Calculated properties

With r²SCAN+rVV10, we obtain for the reaction C4H10O3P* + H* → C4H10 + HO3P* at a full inhibitor layer of butylphosphonic acid (bound by BuPO3H2 + OH* → PC4H10O3* + H2O; 5.4 per nm²) on amorphous Al2O3 with 7.2 OH/nm² (in-plane cell area 1.11 nm²) (remark: this method missed its lab check on layers' densities and losses; a higher saddle may lie on the way; one patch of a glass that a learned potential made; other bonds change too; the slab has a lower form) an activation barrier of 3.31 eV.
With ωB97M-V//r²SCAN+rVV10 with a CCSD(T) cluster correction, we obtain for the reaction Si3H8(g) + H* → SiH3* + Si2H6(g) (exchange with a surface group; the molecule's Si atom gives one of its own H atoms to the leaving group, and takes the surface's) at a surface Ge atom next to Ge on H/Si(001)-(2×1) (in-plane supercell area 2.36 nm²) (remark: not checked against measurements) an activation barrier (from the adsorbed state) of 2.11 eV, a transition-state energy (relative to the separated reactants) of 1.51 eV, a reverse barrier (from the adsorbed products) of 2.26 eV and an overall barrier (largest rise from any state to a later one, desorption included) of 2.11 eV.
Calculations on the etch step (*N)ZrF3 + HF(g) → *NH + ZrF4(g) (HF breaking the last Zr-N back bond; once the site has reacted with 2 HF; Zr in place of the reacting Si atom; the site also has a dative bond to *NH2) on β-Si3N4(0001) with 6.0 NH2 and 6.0 NH per nm² (1.50 nm² cell) with HSE06-D3(BJ)//r²SCAN+rVV10 with a ωB97M-V cluster correction (remark: r2SCAN+rVV10 missed its lab check on barriers; a lower adsorbed state, with the proton already passed, may exist) yield an activation barrier (from the adsorbed state) of 1.02 eV.
Calculations on the reaction HfCp2Me2 → Hf(C5H5)2Me* + Me* (opening one of the surface's Si-Si bonds; HfCp2Me2 = bis(cyclopentadienyl)dimethylhafnium) on Si(100)-(2×1), with one H on each dimer atom (1.18 nm² cell) with HSE06-D3(BJ)//r²SCAN+rVV10 (remark: r2SCAN+rVV10 missed its lab check on barriers; a lower path may exist) yield an activation barrier (from the adsorbed state) of 2.00 eV and a transition-state energy (relative to the separated reactants) of 1.31 eV.